Computed values

Calculations on an ordered monolayer of the carboxylic acid C13H26O2 (R-COOH → RCOO* + H*, R = dodecyl, H* on a surface anion) on clean RuO₂(110) (2.55 molecules per nm², 1 per cell) with rev-vdW-DF2 (remark: this kind of calculation missed its lab check; r2SCAN+rVV10's magnetism here may be an artefact; such tilts were far too large; without spin, though the layer may be magnetic) yield a chain tilt with respect to the substrate normal of 62 degrees.
Calculations on an ordered monolayer of the thiol C11H25NS (R-SH → RS* + H*, R = 11-aminoundecyl, H* on a surface anion) on clean TiO₂ anatase (101) (2.58 molecules per nm², 1 per cell) with rev-vdW-DF2 (remark: this kind of calculation missed its lab check; such tilts were far too large; protons moved, so the layer isn't quite the equation's product) yield a chain tilt with respect to the substrate normal of 63 degrees.
With rev-vdW-DF2, we obtain for an ordered monolayer of the carboxylic acid C13H26O2 (R-COOH → RCOO* + ½ H2, R = dodecyl) on clean ZrN(100) (4.77 molecules per nm², 1 per cell) (remark: this kind of calculation missed its lab check; such tilts were far too large) a chain tilt with respect to the substrate normal of 29 degrees.
With rev-vdW-DF2, we obtain for an ordered monolayer of the carboxylic acid C12H25NO2 (R-COOH → RCOO* + ½ H2, R = 11-aminoundecyl) on clean Co(0001) single-crystal surface (4.76 molecules per nm², 1 per cell) (remark: this kind of calculation missed its lab check; such tilts were far too large) a chain tilt with respect to the substrate normal of 34 degrees.
Calculations on an ordered monolayer of the aminosilane C12H29NSi (O-H* + R-SiMe2(NMe2) → O-SiMe2R* + HNMe2, R = octyl) on hydroxylated rutile SnO2(110), with 4.7 terminal OH and 4.7 bridging OH per nm² (2.33 molecules per nm², 1 per cell) with rev-vdW-DF2 (remark: this kind of calculation missed its lab check; sensitive to the slab's thickness; such tilts were far too large) yield a chain tilt with respect to the substrate normal of 61 degrees.
With rev-vdW-DF2, we obtain for an ordered monolayer of the phosphonic acid C12H27O3P (R-PO(OH)2 → RPO3H* + ½ H2, R = dodecyl) on bare θ-TaN(0001), ending in Ta (4.48 molecules per nm², 1 per cell) (remark: this kind of calculation missed its lab check; such tilts were far too large) a chain tilt with respect to the substrate normal of 39 degrees.
With rev-vdW-DF2, we obtain for an ordered monolayer of the aminosilane C15H33NSi (O-H* + R-SiMe2(NMe2) → O-SiMe2R* + HNMe2, R = undec-10-enyl) on 4H-SiC(0001), with one OH on each top Si atom (2.04 molecules per nm², 1 per cell) (remark: this kind of calculation missed its lab check; on the hexagonally stacked one of this polytype's two terraces; such tilts were far too large; the reference surface relaxed to a lower form) a chain tilt with respect to the substrate normal of 66 degrees.
With rev-vdW-DF2, we obtain for an ordered monolayer of the silanetriol C10H7F17O3Si (O-H* + R-Si(OH)3 → O-Si(OH)2R* + H2O, R = 1H,1H,2H,2H-perfluorodecyl) on α-quartz SiO2(10-10) with 7.6 vicinal silanols per nm² (3.82 molecules per nm², 1 per cell) (remark: this kind of calculation missed its lab check; such tilts were far too large; the silanes aren't cross-linked) a chain tilt with respect to the substrate normal of 17 degrees.
Calculations on an ordered monolayer of the carboxylic acid C11H5F17O2 (R-COOH → RCOO* + H*, R = 1H,1H,2H,2H-perfluorodecyl, H* on a surface anion) on clean MgO(100) (2.84 molecules per nm², 1 per cell) with rev-vdW-DF2 (remark: this kind of calculation missed its lab check; such tilts were far too large) yield a chain tilt with respect to the substrate normal of 47 degrees.
With rev-vdW-DF2, we obtain for an ordered monolayer of the carboxylic acid C5H10O2 (R-COOH → RCOO* + ½ H2, R = butyl) on clean NiAl(110) (4.33 molecules per nm², 1 per cell) (remark: this kind of calculation missed its lab check; such tilts were far too large) a chain tilt with respect to the substrate normal of 44 degrees.
Calculations on an ordered monolayer of the alcohol C10H5F17O (R-OH → RO* + ½ H2, R = 1H,1H,2H,2H-perfluorodecyl) on clean TiN(100) (2.8 molecules per nm², 1 per cell) with rev-vdW-DF2 (remark: this kind of calculation missed its lab check; such tilts were far too large) yield a chain tilt with respect to the substrate normal of 48 degrees.
Calculations on an ordered monolayer of the silanetriol C7H10O3Si (O-H* + R-Si(OH)3 → O-Si(OH)2R* + H2O, R = benzyl) on β-Si3N4(0001) with 6.0 OH and 6.0 NH per nm² (2 molecules per nm², 1 per cell) with rev-vdW-DF2 (remark: this kind of calculation missed its lab check; such tilts were far too large; the silanes aren't cross-linked) yield a chain tilt with respect to the substrate normal of 74 degrees.
Calculations on an ordered monolayer of the phosphonic acid C10H6F17O3P (R-PO(OH)2 → RPO3H* + ½ H2, R = 1H,1H,2H,2H-perfluorodecyl) on clean Ir(111) single-crystal surface (2.62 molecules per nm², 1 per cell) with rev-vdW-DF2 (remark: this kind of calculation missed its lab check; such tilts were far too large) yield a chain tilt with respect to the substrate normal of 47 degrees.
With rev-vdW-DF2, we obtain for an ordered monolayer of the carboxylic acid C7H5F9O2 (R-COOH → RCOO* + H*, R = 1H,1H,2H,2H-perfluorohexyl, H* on a surface anion) on clean GaN(10-10) (3.04 molecules per nm², 1 per cell) (remark: this kind of calculation missed its lab check; such tilts were far too large) a chain tilt with respect to the substrate normal of 49 degrees.
With rev-vdW-DF2, we obtain for an ordered monolayer of the sulfonic acid C18H38O3S (R-SO3H → RSO3* + H*, R = octadecyl, H* on a surface anion) on alpha-phase Al₂O₃ with a clean exposed (1-102) plane (4.11 molecules per nm², 1 per cell) (remark: this kind of calculation missed its lab check; such tilts were far too large) a chain tilt with respect to the substrate normal of 46 degrees.
Calculations on an ordered monolayer of the phosphonic acid C10H6F17O3P (R-PO(OH)2 → RPO3H* + ½ H2, R = 1H,1H,2H,2H-perfluorodecyl) on clean Re(0001) single-crystal surface (3.81 molecules per nm², 1 per cell) with rev-vdW-DF2 (remark: this kind of calculation missed its lab check; such tilts were far too large) yield a chain tilt with respect to the substrate normal of 33 degrees.